First-principles data

At the r2SCAN level, C_P at the Ga-core Lomer edge dislocation in GaP (F-43m) (Burgers vector 1/2⟨110⟩, line along ⟨110⟩, glide plane (001), core structure: 5/7 ring, one defect per 15.4 Å of line) (remark: the crystal between the cell's cores is strongly sheared) shows a distance from C to its nearest atom (in the bulk, charge -1) of 2.03 Å and a Löwdin charge of C (in the bulk, charge -1) of -0.76 e.